- TaNb$_{2}$W$_{5}$ (space group I4/mmm), neutral Nb vacancy (V$_{\mathrm{Nb}}$), simulation box of 32 atoms: GGA-PBEsol density of states within about 0.4 eV of the Fermi level 0.626 states/eV per atom
- In$_{2}$PSb (space group P1), neutral Sb-on-In antisite defect (Sb$_{\mathrm{In}}$) (site 2 of 4), simulation box of 32 atoms: r²SCAN mean outward shift of the defect site's first shell of neighbours 0.116 Å, largest shift of a host atom 0.230 Å
- Nb$_{4}$B$_{2}$SnAs (space group P$\bar{6}$m2): HSE density of states within about 0.2 eV of the Fermi level 0.302 states/eV per atom
- CaHf$_{4}$Zn$_{5}$ (space group P4/mmm), (110) surface plane, 9.4 Å thick layer: HSEsol calculated band gap 0.00 eV
- Ta4WMo5 (space group P4/mmm), (110) surface, 9.0 Å film: r2SCAN+SOC calculated band gap 0.00 eV
- La$_{2}$CoNiO$_{6}$ (space group R$\bar{3}$): r²SCAN calculated widest gap near the Fermi level 0.449 eV, calculated gap between filled and empty levels 0.449 eV
- ZrPdGe (space group Pnma), Ti dopant on a Zr site (Ti$_{\mathrm{Zr}}$), Ti doping level: 6.25%: r²SCAN lattice constant a 6.693 Å, lattice constant b 3.955 Å, lattice constant c 7.724 Å, mean distance from the doped site to its 15 nearest neighbours 3.078 Å, change in volume per atom -0.571 %
- Al$_{5}$P$_{2}$As$_{3}$ (space group Imm2): GGA-PBEsol formation energy -0.49 eV per atom
- ScZr$_{2}$In$_{3}$ (space group Cmmm), (100) surface plane, 6.6 Å thick layer: HSE (remark: doubtful: it includes the strain energy of another functional's geometry) surface energy 1.30 J/m²
- Cd$_{2}$Zn$_{4}$STe$_{5}$ (space group Cm): PET-OMat-S (machine-learned potential) formation energy -0.50 eV per atom
- KHO (space group P2$_{1}$/c): MACE-MPA-0+D3(BJ) (machine-learned potential) formation energy -1.56 eV per atom [experiment: KHO (P21/m): formation enthalpy -425 kJ/mol, or -1.47 eV/atom (298 K)]
- Zr2CoNi (space group P21/m): EAM (force field) (remark: doubtful: it relaxed to a cell whose proportions differ from the given one's by over 8%) bulk modulus 129 GPa
- Al5PSb4 (space group I-4), (100) surface, 14.2 Å film: HSE calculated band gap 0.63 eV
- columbite-type tin dioxide, As dopant on an O site (As$_{\mathrm{O}}$), 1 out of 16: LDA calculated gap between filled and empty levels 0.000 eV
- Ti$_{2}$Nb$_{2}$GaC$_{3}$ (space group P6$_{3}$/mmc): GGA-PBEsol density of states within about 0.4 eV of the Fermi level 0.449 states/eV per atom
- Sc$_{4}$NS (space group C2/m), (010) surface plane, 8.4 Å thick layer: HSE density of states within about 0.2 eV of the Fermi level 0.631 states/eV per atom
- silver aluminum telluride (AgAlTe$_{2}$) (space group I$\bar{4}$2d), As dopant on an Ag site (As$_{\mathrm{Ag}}$), 1 out of 8: MACE-MPA-0 (machine-learned potential) substitution energy 1.84 eV
- K$_{3}$OBr (space group P4/mbm), (100) surface plane, 10.9 Å thick layer: HISS ionization potential 2.66 eV
- Zr$_{2}$ZnIn (space group I4/mmm), (100) surface plane, 8.7 Å thick layer: HSE density of states within about 0.2 eV of the Fermi level 0.731 states/eV per atom
- sodium tin bromide, point defect S_Br (next to 3 Na and 3 Sn) in a sheet, 1 out of 12: HSE (remark: doubtful) work function 6.05 eV
- Mg6S5Se (space group C2/m): GGA-PBEsol hole mass (harmonic mean over directions) 0.464 m_e, shear modulus (Hill average) 52.61 GPa, Young's modulus (Hill average) 128.1 GPa, Poisson's ratio (Hill average) 0.217, longitudinal speed of sound in a polycrystal 6.986 km/s
- magnesium metagermanate (MgGeO$_{3}$) (space group P2$_{1}$/m), nanosheet, 2-layer stack: PBEsol+D3(BJ) electron affinity 4.31 eV
- Pd2AuSn (space group P4/mmm): r²SCAN lattice constant a 4.170 Å, lattice constant c 3.870 Å
- Ti$_{5}$In$_{6}$ (space group C2/m): GGA-PBEsol density of states within about 0.4 eV of the Fermi level 0.866 states/eV per atom
- Si$_{7}$C (space group Cm), P dopant on a C site (P$_{\mathrm{C}}$) (site 2 of 2), 1 out of 4: GFN1-xTB (tight binding) density of states within about 0.4 eV of the Fermi level 0.203 states/eV per atom
- Y$_{2}$Pd$_{2}$In (space group P4/mbm), (100) surface plane, 7.7 Å thick layer: HSE (remark: doubtful: it includes the strain energy of another functional's geometry) surface energy 1.36 J/m²
- Sr$_{8}$PtBi$_{5}$ (space group I$\bar{4}$), neutral Sr vacancy (V$_{\mathrm{Sr}}$) (3-fold site), relative to the pure elements, supercell of 28 atoms: GGA-PBEsol (remark: doubtful: a reported test of magnetic order or of stability may not show what is said of it) formation energy 2.47 eV
- MgZn2S2Se (space group Cm), Ca substituting for Mg, 1 in 6: HSE calculated widest gap near the Fermi level 3.219 eV, calculated gap between filled and empty levels 3.219 eV
- FrRb$_{3}$Te$_{2}$ (space group P$\bar{4}$m2), P dopant on a Te site (P$_{\mathrm{Te}}$), 1 out of 8: GGA-PBEsol net spin moment of the cell 1 μB, largest spin moment on one atom 0.739 μB
- MgPt$_{2}$In (space group I4/mmm), (100) surface plane, 10.4 Å thick layer: r²SCAN density of states within about 0.2 eV of the Fermi level 0.384 states/eV per atom
- ZrNbSn (space group I4/mmm): OFR2 (remark: doubtful: it includes the strain energy of another functional's geometry) formation energy -0.44 eV per atom
- BeCN$_{2}$ (space group I$\bar{4}$2d): HSE calculated smallest direct gap 5.922 eV